DFT results

the reaction Al(CH3)2(Cp)* → Al(CH3)(Cp)* + CH3* on Al-terminated θ-CuAl2(001) was studied in r2SCAN+rVV10//rev-vdW-DF2 (remark: this method puts whole depositions too far uphill; a bond is so stretched that an adsorbate may be little more than its pieces), where its reaction energy (each species adsorbed separately) equals -0.04 eV.
the reaction Ir(Me-amd)* + H* → Ir* + HMe-amd* on Ir(111) (HMe-amd: N,N'-dimethylacetamidine, Me-amd: N,N'-dimethylacetamidinate) was studied in r2SCAN+rVV10//rev-vdW-DF2 (remark: this method puts whole depositions too far uphill), where its reaction energy (each species adsorbed separately) equals 0.39 eV.
The reaction 2 N (adatoms) → N2(g) (desorption of a group V dimer) at two adatoms in neighbouring hollows (bare N and bare N) on clean GaN(0001) with N adatoms (not counting the cost of moving one adatom there from the 2×2 pattern, 1.05 nm² cell) was studied in rev-vdW-DF2//r2SCAN+rVV10 (remark: not checked against measurements), where its reaction energy (to the separated products) equals -0.34 eV.
the surface reaction SiH$_{3}$Cl* → SiH$_{3}$* + Cl* on the Si-terminated IrSi(011) surface (axes b < a < c) was studied in rev-vdW-DF2 (remark: not checked against measurements), where its reaction energy (each species adsorbed separately) equals -1.65 eV.
Within optB88-vdW//rev-vdW-DF2, the reaction SiF* + H* → HF* + Si* on Si-terminated C54-TiSi2(111) (remark: not checked against measurements; the surface itself rearranges) is found to have a reaction energy (each species adsorbed separately) of 1.27 eV.
the reaction SiH2F* → SiHF* + H* on Ni/Si-terminated NiSi(111) was studied in RPBE//rev-vdW-DF2 (remark: not checked against measurements), where its reaction energy (each species adsorbed separately) equals -0.50 eV.
the reaction AlH(N(CH3)2)2* → AlH(N(CH3)2)* + N(CH3)2* on Al/Ni-terminated NiAl(110) was studied in RPBE//rev-vdW-DF2 (remark: this method puts whole depositions too far uphill), where its reaction energy (each species adsorbed separately) equals 0.74 eV.
Within rev-vdW-DF2, the reaction cyclo[CH(O)CHCHCHCH]* → (Cp)* + O* on Rh(111) precovered with 9.9 O per nm² (1.01 nm² cell) (remark: not checked against measurements; the layer rearranges into a higher form than its reference, and a lower one may exist; the search may have missed a lower arrangement of the layer) is found to have a reaction energy (each species adsorbed separately) of -0.22 eV.
Within RPBE//r2SCAN+rVV10, the reaction Cl* + H* → HCl(g) (recombinative desorption) at neighbouring atoms of two dimers in one row (Si-Cl and Ge-H) on (001)-(2×1) surface of Si$_{0.5}$Ge$_{0.5}$ strained to silicon (−2.0%), hydrogen-terminated away from the reaction site (2.36 nm² surface cell) (remark: not checked against measurements; a state with two lone dangling bonds may have a lower, spin-polarized form; one random arrangement of the alloy) is found to have a reaction energy (to the separated products) of 2.45 eV.
Within RPBE//rev-vdW-DF2, Ru(PF$_{3}$)$_{4}$* dissociation to Ru(PF$_{3}$)$_{3}$* + PF$_{3}$* over the Ru/Si-terminated CsCl-type RuSi(110) slab (remark: this method puts whole depositions too far uphill) is found to have a reaction energy (each species adsorbed separately) of -2.06 eV.
Within optB88-vdW//rev-vdW-DF2, the reaction CH2CHCHCH* → CH2CHCCH* + H* on Ru(10-15) (remark: not checked against measurements) is found to have a reaction energy (each species adsorbed separately) of -0.49 eV.
Within optB88-vdW//rev-vdW-DF2, the Langmuir–Hinshelwood step NH* + O* → OH* + N* on Al/Ir-terminated IrAl(110) (remark: not checked against measurements) is found to have a reaction energy (each species adsorbed separately) of 0.85 eV.
the reaction TaCp(CO)4* → Ta(CO)4* + (Cp)* on Si-terminated TaSi2(10-12) was studied in optB88-vdW//rev-vdW-DF2 (remark: this method puts whole depositions too far uphill; the surface itself rearranges), where its reaction energy (each species adsorbed separately) equals -0.48 eV.
Within rev-vdW-DF2, the reaction Co(Me-amd)* + H* → Co* + HMe-amd* on Si-terminated CoSi2(111) (HMe-amd: N,N'-dimethylacetamidine, Me-amd: N,N'-dimethylacetamidinate) (remark: this method puts whole depositions too far uphill) is found to have a reaction energy (each species adsorbed separately) of 0.67 eV.
Within optB88-vdW//rev-vdW-DF2, the reaction SiH* → H* + Si* on Sc/Si-terminated ScSi(010) (axes c < a < b) (remark: not checked against measurements; the program warned about an electronic state) is found to have a reaction energy (each species adsorbed separately) of -0.21 eV.
the reaction HCl* → Cl* + H* on Mo(110) precovered with 5.3 Cl per nm² (1.12 nm² cell) was studied in RPBE//rev-vdW-DF2 (remark: not checked against measurements; an adsorbed state may be short-lived; the layer rearranges into a higher form than its reference, and a lower one may exist), where its reaction energy (each species adsorbed separately) equals -1.67 eV.